Computed values

When Hf2GaSi3 (R-3m) is calculated with PBEsol, the formation energy is -0.3 eV per atom.

We ran r2SCAN+SOC on Sc4Nb4Sn3Ge (I4mm) and found that its formation energy is -0.5 eV per atom.

When MgAgSb (magnesium silver antimonide) (P63mc) is calculated with r²SCAN, the formation energy is -0.2 eV per atom.

We ran r2SCAN+D3(BJ) on Sb4Se4ICl3 (Cm) and found that its formation energy is -0.6 eV per atom.

We ran rVV10 on NbPt2Se4Te2 (C2/m) and found that its formation energy is -0.3 eV per atom.

We ran MACE-MPA-0 (machine-learned potential) on Co2IrAl3 (P4/mmm) and found that its formation energy is -0.7 eV per atom.

When La2NiZnSi2 (Pmm2) is calculated with PET-OMat-S (machine-learned potential), the formation energy is -0.7 eV per atom.

When NaCaInF6 (P3) is calculated with PBEsol, the formation energy is -3.0 eV per atom.

When BaAl2SnO6 (R-3) is calculated with vdW-DF2, the formation energy is -2.8 eV per atom.

When BaSrIn2N2 (Imma) is calculated with WC, the formation energy is -0.7 eV per atom.

We ran SG4 on Ba4Au (Pm-3m) and found that its formation energy is -0.3 eV per atom.

We ran HSE06+D3(BJ) on Hf3PtSe8 (P-3m1) and found that its formation energy is -1.3 eV per atom.

When BaAg2GaSn (Imm2) is calculated with PBEsol, the formation energy is -0.4 eV per atom.

We ran MS0 on CoPt2Ni (P4/mmm) (remark: doubtful: the cell isn't fully relaxed) and found that its formation energy is -0.2 eV per atom.

We ran LDA on Pt4ZrS5Se5 (P3m1) (remark: doubtful: it includes the strain energy of another functional's geometry) and found that its formation energy is -0.7 eV per atom.

When MnFe2Pd (I4/mmm) is calculated with OFR2 (remark: not the ground state; doubtful: it includes the strain energy of another functional's geometry), the formation energy is 0.1 eV per atom.